Computed values

Within DD-PBE0 on HSE06 geometries, a defect pair of a N-for-O substitution and a Ta-for-Hf substitution in ordered Hf₀.₅Zr₀.₅O₂ in Pc, monoclinic (polar orthorhombic phase, Hf and Zr in alternate (001) planes, charge +1, spin 1/2, on the O site with 2 Hf and 1 Zr at a mean 2.11 Å, about C1 symmetry, nucleus: Ta with 1 N at 2.00 Å and 6 O at 2.01 to 2.17 Å, part of the defect, 2.0 Å from the atom with the most spin) (remark: transition-metal guests' couplings missed their lab check; this charge is never the stable one; the PAW potential made test molecules' isotropic parts too large; the isotropic part lacks core polarization) is found to have an isotropic ¹⁸¹Ta hyperfine coupling a of -80.2 MHz.
A defect pair of a Ta-for-Hf substitution and an Y-for-Hf substitution in ferroelectric orthorhombic HfO₂ (charge -1, spin 1/2, about C1 symmetry, nucleus: Ta with 7 O at 1.95 to 2.29 Å, part of the defect and with the most spin) was studied in PBEsol on HSE06 geometries (remark: transition-metal guests' couplings missed their lab check; much of the isotropic part may be the PAW potential's error; the PAW potential made test molecules' isotropic parts too large; the electron may be partly the host's own; the orbital term is left out, and may be large; the isotropic part lacks core polarization), where its isotropic ¹⁸¹Ta hyperfine coupling a equals -274 MHz.
Within PBEsol on HSE06 geometries, a defect pair of a Ga-for-Zr substitution and a Ta-for-Zr substitution in m-ZrO₂ (charge -1, spin 1/2, about C1 symmetry, nucleus: Ta with 7 O at 2.02 to 2.22 Å, part of the defect and with the most spin) (remark: transition-metal guests' couplings missed their lab check; much of the isotropic part may be the PAW potential's error; the PAW potential made test molecules' isotropic parts too large; the orbital term is left out, and may be large; the isotropic part lacks core polarization) is found to have an isotropic ¹⁸¹Ta hyperfine coupling a of -211 MHz.